DFT results

Ti3N2 (C2/m), (20-1) surface by r2SCAN meta-GGA => surface energy σ 2.19 J/m^2
ZnRh (Pm-3m) by MS2 => ρ 10.68 g cm⁻³, total density of states (TDOS) at E_F 0.44 per eV per atom
defect chalcopyrite Ga2MnS4 by r2SCAN meta-GGA => lowest antisite pair formation energy 0.40 eV
Zr6FeGa2 (P-62m) by r2SCAN meta-GGA => maximum magnetic moment on an individual atom 1.37 Bohr magnetons, magnetization 0.00 T, absolute DOS spin polarization at E_F 0.00 %, FM stabilisation energy against the most favourable competing order -11 meV per magnetic atom